When AuYZn3 (Cmcm, No. 63) is calculated with r2SCAN, the mean Bader basin volume (Y) is 16.2 Å³, the mean Bader basin volume (Au) is 26.6 Å³ and the mean Bader basin volume (Zn) is 16.6 Å³.

When HfIr2Mg (P4/mmm, No. 123) is calculated with r2SCAN, the states at the Fermi level is 0.11 per eV per atom.

When BiInTi6 (Amm2, No. 38) is calculated with r2SCAN, the states at the Fermi level per eV per atom of its element (Ti 3d) is 0.88, the states at the Fermi level per eV per atom of its element (In 5s) is 0.008, the states at the Fermi level per eV per atom of its element (In 5p) is 0.17, the states at the Fermi level per eV per atom of its element (Bi 6s) is 0.006 and the states at the Fermi level per eV per atom of its element (Bi 6p) is 0.078.

When AgAs3Mg4O12 (I-42d, No. 122) is calculated with r2SCAN, the shear modulus is 61.7 GPa, the Young's modulus is 159 GPa, the Poisson ratio is 0.29, the density is 4.57 g/cm³, the hydrostatic bulk modulus is 125 GPa and the universal anisotropy index is 0.28.

We ran HSE06 on C4CaO12Zn3 (R32, No. 155) and found that its calculated band gap is 6.0 eV.

When NpO6Tl2Y (Fm-3m, No. 225) is calculated with r2SCAN, the nearest neighbours (Np–O) is 2.02 Å, the nearest neighbours (Y–O) is 2.27 Å and the nearest neighbours (Tl–O) is 3.04 Å.

We ran r2SCAN on Cu2Ga8Ni3 (Cmmm, No. 65) and found that its resistivity times mean free path along worst axis is 11.9 ×10⁻¹⁶ Ω m².

When GeLa3Si (Pmmn, No. 59) is calculated with r2SCAN, the magnetisation is 0.076 T and the spin polarisation at Fermi level is 32 %.

When In6IrO12 (R-3) is calculated with r2SCAN, the distance to the next valence band of its spin is 0.00 eV.

When Fe3SiZr2 (P63/mmc, No. 194) is calculated with r2SCAN, the bulk modulus is 146 GPa.

When Bi3CuO6 (P21) is calculated with r2SCAN, the Neel temperature is 107 K, the mean field temperature is 261 K, the Curie Weiss temperature is -199 K, the magnon bandwidth is 363 meV, the fastest magnon speed is 140 km/s and the slowest magnon speed is 22 km/s.

When Ag6TeS2 (C2/c) is calculated with r2SCAN, the volume is 22 Å³ per atom.